r2SCAN meta-GGA gives CsYCdSe3 [Cmcm] a crystal density of 4.92 g/cm^3, an energy relative to the most stable decomposition products of -8 meV/atom and an atomisation energy per atom of 3.86 eV atom⁻¹. In experiments on CsYCdSe3 (Cmcm), the density is 5.114 g/cm³ (orthorhombic, 153 K, calculated from X-ray cell).
DFT (PBE) predicts that hexagonal BaZnP [#194] has a crystal density of 5.21 g/cm^3, an energy relative to the most stable decomposition products of 91 meV/atom, an atomisation energy per atom of 2.86 eV atom⁻¹ and a DOS(E_F) of 0.63 per eV per atom.
r2SCAN meta-GGA gives orthorhombic YbNiGa4 [#63] a crystal density of 8.51 g/cm^3, an energy relative to the most stable decomposition products of -4 meV/atom, an atomisation energy per atom of 3.53 eV atom⁻¹ and a DOS(E_F) of 0.36 per eV per atom.
r2SCAN+rVV10 gives tetragonal FrLi(N3)2 [#122] a crystal density of 3.44 g/cm^3 and an energy relative to the most stable decomposition products of 53 meV/atom.
r2SCAN meta-GGA predicts that Sc2CoSi [Fm-3m] has a crystal density of 4.41 g/cm^3, an energy relative to the most stable decomposition products of 106 meV/atom, an atomisation energy per atom of 4.90 eV atom⁻¹ and a DOS(E_F) of 0.31 per eV per atom.
HSE06 hybrid DFT gives monoclinic Cs2RbCl3F12 [#12] a crystal density of 3.19 g/cm^3 and an energy relative to the most stable decomposition products of 21 meV/atom.
r2SCAN meta-GGA predicts that K2PtS2 [Immm] has a crystal density of 4.64 g/cm^3, an energy relative to the most stable decomposition products of -107 meV/atom and an atomisation energy per atom of 3.78 eV atom⁻¹.
r2SCAN meta-GGA predicts that hexagonal LaIr3Be2 [#191] has a crystal density of 13.49 g/cm^3, an energy relative to the most stable decomposition products of -1 meV/atom, an atomisation energy per atom of 6.18 eV atom⁻¹ and a DOS(E_F) of 0.49 per eV per atom.
r2SCAN+rVV10 predicts that RbCaICl2 [Cmcm] has a crystal density of 3.28 g/cm^3 and an atomisation energy per atom of 3.75 eV atom⁻¹.
DFT (PBE) predicts that orthorhombic LaSn2 [#65] has a crystal density of 7.09 g/cm^3, an energy relative to the most stable decomposition products of 10 meV/atom, an atomisation energy per atom of 4.19 eV atom⁻¹ and a DOS(E_F) of 0.59 per eV per atom.
r2SCAN+rVV10 gives hexagonal KNbSe2 [#186] a crystal density of 5.34 g/cm^3, an energy relative to the most stable decomposition products of 10 meV/atom and an atomisation energy per atom of 4.47 eV atom⁻¹.
r2SCAN+rVV10 predicts that monoclinic Sr4Ga3GeN2 [#6] has a crystal density of 4.69 g/cm^3, an energy relative to the most stable decomposition products of 24 meV/atom, an atomisation energy per atom of 3.81 eV atom⁻¹ and a DOS(E_F) of 0.40 per eV per atom.